Calculated properties

DFT (r2SCAN) predicts that orthorhombic Ga₂Co₃Hf (Cmmm, #65) has a states at Fermi level with spin-orbit coupling of 0.31 per eV per atom.
hybrid DFT (HSE06) gives rhombohedral TaFeMg₂O₆ (R3, #146) a sizes of the largest moments within atomic spheres (Fe) of 3.99 μB and a sizes of the largest moments within atomic spheres (O) of 0.13 μB.
DFT (r2SCAN) gives orthorhombic Sc₃Sb₂ (Pnma, #62) a volume of 24.6 Å³/atom.
DFT (r2SCAN) gives orthorhombic Zn₆Ba₅ (Cmmm, #65) a shear modulus of 5.8 GPa, a Young's modulus of 16.1 GPa, a Poisson ratio of 0.38, a density of 4.90 g/cm³, a hydrostatic bulk modulus of 21.1 GPa and a universal anisotropy index of 1.4.
r2SCAN+rVV10 gives orthorhombic Ag₅SrTe₄ (Immm, #71) an absorption of a small sphere in water (400 to 700 nm) of 6.1 μm²/μm³ and an absorption of a small sphere in water (700 to 1350 nm) of 9.7 μm²/μm³.
DFT (r2SCAN) gives tetragonal ordered Zr₀.₅Ti₁.₅Mo (P4/mmm, #123) an interband ε2 (0.5 eV) of 92, an interband ε2 (0.75 eV) of 76, an interband ε2 (1 eV) of 53, an interband ε2 (1.25 eV) of 29, an interband ε2 (1.5 eV) of 28 and an interband ε2 (2 eV) of 23.
DFT (r2SCAN) gives Cu2S (Pnma) an electron mass (along b) of 0.17 m_e, an electron mass (along c) of 0.21 m_e and an electron mass (along a) of 0.21 m_e.
DFT (r2SCAN) gives monoclinic Nb₂CrTe₄ (C2/m, #12) a states at the Fermi level of 0.30 per eV per atom.
DFT (r2SCAN) predicts that tetragonal Ga₂ZnCuRh₄ (P4/mmm, #123) has an elastic constant (C11) of 348 GPa, an elastic constant (C12) of 118 GPa, an elastic constant (C13) of 170 GPa, an elastic constant (C33) of 298 GPa, an elastic constant (C44) of 115 GPa and an elastic constant (C66) of 62.9 GPa.
DFT (r2SCAN) gives orthorhombic ScAgF₄ (Cmmm, #65) a nearest neighbours (Sc–F) of 1.96 Å and a nearest neighbours (Ag–F) of 2.40 Å.
DFT (r2SCAN) predicts that Hf4ZrZn (P4/mmm) has a states at Fermi level with spin-orbit coupling of 1.10 per eV per atom and a cohesive energy with spin-orbit coupling of 5.25 eV/atom.
DFT (r2SCAN) gives Ca3Cu2In9 (Immm) a width of hyperbolic range of 0.00 eV and a mean interband ε2 from 800 to 2500 nm of 47.
DFT (r2SCAN) predicts that SrLaCuRuO6 (Pc) has a net moment of 0.00 μB/atom.
hybrid DFT (HSE06) predicts that triclinic C₈H₁₈Cl₆N₁₀P₆ (P1̄, #2) has a theoretical band gap of 5.03 eV.
DFT (r2SCAN) gives tetragonal OsRuThGe₂ (I4̄m2, #119) a volume of 18.3 Å³/atom.
DFT (r2SCAN) gives monoclinic VKOF₄ (P2₁/c, #14) a field gradient Vzz (K) of -0.99 ×10²¹ V/m², a field gradient's asymmetry (K) of 0.32, a quadrupole coupling size (K) of 1.44 MHz, a highest NQR line (K) of 0.733 MHz, a field gradient Vzz (V) of 1.73 ×10²¹ V/m² and a field gradient's asymmetry (V) of 0.59.
DFT (r2SCAN) predicts that orthorhombic Al₄Ga₄La₃ (Immm, #71) has an interband ε2 (0.5 eV) of 35, an interband ε2 (0.75 eV) of 36, an interband ε2 (1 eV) of 38, an interband ε2 (1.25 eV) of 34, an interband ε2 (1.5 eV) of 33 and an interband ε2 (2 eV) of 24.
DFT (r2SCAN) gives hexagonal GaAuBa (P6̄m2, #187) an energy of formation of -0.68 eV/atom.
r2SCAN+U predicts that monoclinic BaBi₂CoO₁₀P₂ (P2₁/c, #14) has an other spins edge below the valence band top of 0.27 eV and an other spins edge above the conduction band bottom of 0.01 eV.
r2SCAN+U+rVV10 gives trigonal VInPbCl₆ (P312, #149) an energy above hull of 138 meV/atom, a density of 3.65 g/cm³ and a formation energy with spin-orbit coupling of -1.244 eV/atom.
r2SCAN+rVV10 predicts that triclinic Bi₂CsS₄ (P1̄, #2) has an energy above hull of 27 meV/atom, a cohesive energy of 3.29 eV/atom, a density of 5.54 g/cm³ and a formation energy with spin-orbit coupling of -0.607 eV/atom.
DFT (r2SCAN) predicts that orthorhombic GaHf₂Ge₃ (Amm2, #38) has a bulk modulus of 122 GPa.
As measured, Al2S3 (P61) has a formation enthalpy of -172.9 kcal/mol (298 K, combustion microbomb calorimetry). DFT (r2SCAN) predicts that Al2S3 (Fddd) has an energy of formation of -1.19 eV/atom.
hybrid DFT (HSE06) predicts that orthorhombic Sn₄SrBa₃O₁₂ (Pmmm, #47) has a theoretical band gap with spin-orbit coupling of 2.65 eV.